DFT results

HSE run on Rh2Ni2Mg3In (Fmmm) finished: heat of formation = -0.5 eV atom⁻¹
DFT-LDA run on Sc4GeO8 (C2/m) (remark: doubtful: it includes the strain energy of another functional's geometry) finished: heat of formation = -3.5 eV atom⁻¹
DFT-LDA run on LaLuV2O8 (I-4m2) (remark: doubtful: it includes the strain energy of another functional's geometry) finished: heat of formation = -3.3 eV atom⁻¹
HSE run on RbLiCl2 (#63) finished: heat of formation = -2.0 eV atom⁻¹
HSE06+D3(BJ) run on PCl2Br (#1) finished: heat of formation = -0.7 eV atom⁻¹
HSE run on LaHf2Ni (P4/mmm) finished: heat of formation = 0.1 eV atom⁻¹
PET-OMAD-S (machine-learned potential) run on ZrNb2Mo3 (P4/mmm) finished: heat of formation = 0.0 eV atom⁻¹
r²SCAN run on ScAgCuGa (#216) finished: heat of formation = -0.3 eV atom⁻¹
SCAN+rVV10 run on BaAgGaSn2 (#119) (remark: doubtful: it includes the strain energy of another functional's geometry) finished: heat of formation = -0.5 eV atom⁻¹
rVV10 run on GeHf3C3Sn (#25) finished: heat of formation = 0.0 eV atom⁻¹
optB88-vdW run on Sr2NCl (R-3m) (remark: doubtful: it includes the strain energy of another functional's geometry) finished: heat of formation = -1.7 eV atom⁻¹
MS-PBEl run on IrO3 (iridium trioxide) (#167) (remark: doubtful: it includes the strain energy of another functional's geometry) finished: heat of formation = -0.3 eV atom⁻¹
r²SCAN run on Zn5SSe2Te2 (#160) finished: heat of formation = -0.4 eV atom⁻¹
mBEEF run on TiTa2W5 (#139) finished: heat of formation = -0.1 eV atom⁻¹
r²SCAN+D3(BJ) run on PN2F5 (#71) finished: heat of formation = -2.0 eV atom⁻¹
BLYP run on NiPt5Fe2 (I4/mmm) (remark: doubtful: it includes the strain energy of another functional's geometry) finished: heat of formation = -0.1 eV atom⁻¹
GGA-PBEsol run on Y2AgAu3In2 (P-4m2) finished: heat of formation = -0.7 eV atom⁻¹
r²SCAN run on Sc2PbTiO6 (#146) finished: heat of formation = -3.1 eV atom⁻¹
GGA-PBEsol run on Mg2PbSiSb4 (#82) finished: heat of formation = 0.0 eV atom⁻¹
RPA@r²SCAN run on TiNH (#216) finished: heat of formation = -0.8 eV atom⁻¹
SCAN+rVV10 run on Li2Ba2BiAs (#187) finished: heat of formation = -1.0 eV atom⁻¹
GGA-PBEsol run on Ca2ZrMnO6 (Fm-3m) (remark: not the ground state) finished: heat of formation = -2.8 eV atom⁻¹
r²SCAN+rVV10 run on ZrHfSe4 (C2/m) finished: heat of formation = -1.6 eV atom⁻¹
vdW-DF-C09 run on LaAlGe (lanthanum aluminum germanide) (#191) (remark: doubtful: it includes the strain energy of another functional's geometry) finished: heat of formation = -0.6 eV atom⁻¹
WC run on Hg7S2Se3Te2 (R3m) (remark: doubtful: it includes the strain energy of another functional's geometry) finished: heat of formation = -0.2 eV atom⁻¹
GGA-PBEsol run on ZrTiSi2 (#38) finished: heat of formation = -0.9 eV atom⁻¹
HSE run on MgHgZn2Se4 (#156) (remark: doubtful: it includes the strain energy of another functional's geometry) finished: heat of formation = -0.8 eV atom⁻¹
PET-OMat-S (machine-learned potential) run on ScHfIr2 (I4/mmm) finished: heat of formation = -1.0 eV atom⁻¹
r²SCAN run on Cr2Se3 (chromium(III) selenide) (#167) finished: heat of formation = -0.8 eV atom⁻¹; vs observed: Cr2Se3 (γ): formation enthalpy -246.7 kJ/mol (298.15 K, from Gibbs energy at 453 K and calorimetric entropies, electrochemical cell)
GGA-PBEsol run on Mg3Y2Lu (#123) finished: heat of formation = -0.1 eV atom⁻¹
PET-OMat-S (machine-learned potential) run on Ti2RuSi2 (#127) finished: heat of formation = -0.8 eV atom⁻¹
SCAN run on ScNi4In (#216) finished: heat of formation = -0.4 eV atom⁻¹